| Compound | Symmetry | Theory | Result |
|---|---|---|---|
| RbCuNpS$_{3}$ | Cmcm, orthorhombic | r²SCAN | magnetization M 0.50 μ_B/atom |
| CsNa$_{4}$Au$_{3}$F$_{12}$ | Im$\bar{3}$, cubic | r²SCAN | distance between the nearest gold and fluorine atoms 2.05 Å; distance between the nearest sodium and fluorine atoms 2.30 Å; distance between the nearest cesium and fluorine atoms 3.07 Å |
| Cs2KHfOF5 | I4mm | r²SCAN | principal EFG component V$_{zz}$ at the Cs site -5.09 ×10²¹ V/m²; asymmetry parameter of the electric field gradient at Cs 0.86; magnitude of C$_{Q}$(Cs) 0.422 MHz; max. NQR freq. (Cs) 0.083 MHz; principal EFG component V$_{zz}$ at the K site -1.28 ×10²¹ V/m²; asymmetry parameter of the electric field gradient at K 0.00 |
| Gd$_{4}$CoI$_{5}$ | P$\bar{1}$, triclinic | r²SCAN+rVV10 | principal EFG component V$_{zz}$ at the Co site -13.0 ×10²¹ V/m²; asymmetry parameter of the electric field gradient at Co 0.52; magnitude of C$_{Q}$(Co) 132 MHz; max. NQR freq. (Co) 27.4 MHz |
| LaSc$_{5}$Al$_{3}$ | P6$_{3}$/mcm, hexagonal | r²SCAN | ⟨q$_{Bader}$⟩(La) 0.47 e; ⟨q$_{Bader}$⟩(Sc) 1.23 e; ⟨q$_{Bader}$⟩(Al) -2.20 e |
| (NH$_{4}$)$_{2}$InF$_{5}$ | C2/c, monoclinic | HSE06 | calculated direct band gap 7.46 eV; calculated fundamental gap including spin–orbit effects 7.27 eV |
| AgV$_{2}$F$_{11}$ | I4/mcm, tetragonal | r²SCAN shifted to the HSE06 gap | long-wavelength limit of the optical refractive index n$_{∞}$ 1.84; high-frequency dielectric constant ε$_{∞}$ 3.39; refractive index at a wavelength of 589 nm 1.98; optical birefringence (λ → ∞) 0.038; birefringence (λ = 589 nm) 0.055; V$_{d}$ 5.2 |
| Pd$_{6}$Zn$_{2}$Si | P$\bar{6}$2m, hexagonal | r²SCAN | interband imaginary permittivity ε″ at 0.5 eV 68; interband imaginary permittivity ε″ at 0.75 eV 45; interband imaginary permittivity ε″ at 1 eV 26; interband imaginary permittivity ε″ at 1.25 eV 22; interband imaginary permittivity ε″ at 1.5 eV 18; interband imaginary permittivity ε″ at 2 eV 14 |
| Ca$_{11}$InP$_{9}$ | Iba2, orthorhombic | r²SCAN + SOC | spin splitting ΔE$_{VB}$ 0.00 meV; spin-orbit-induced spin splitting in the conduction band 4 meV |
| Pd6SnSb | P4/mmm | r²SCAN | principal EFG component V$_{zz}$ at the Sn site -1.29 ×10²¹ V/m²; asymmetry parameter of the electric field gradient at Sn 0.00; principal EFG component V$_{zz}$ at the Sb site 2.84 ×10²¹ V/m²; asymmetry parameter of the electric field gradient at Sb 0.00; magnitude of C$_{Q}$(Sb) 37.3 MHz; max. NQR freq. (Sb) 11.2 MHz |
| ThPa2O6 | P-3m1 | r²SCAN | perceptual lightness L* 31; a* coordinate in CIELAB color space 11; CIELAB yellow-blue coordinate b* -8; chroma C* 14 |
| CoIrAs$_{6}$ | C2/m, monoclinic | r²SCAN | cobalt 3d occupation number per atom 7.9; E$_{F}$-referenced center of mass of the occupied Co 3d partial DOS -2.50 eV; iridium 5d occupation number per atom 7.9; E$_{F}$-referenced center of mass of the occupied Ir 5d partial DOS -3.81 eV; arsenic 4s occupation number per atom 1.7; E$_{F}$-referenced center of mass of the occupied As 4s partial DOS -11.68 eV |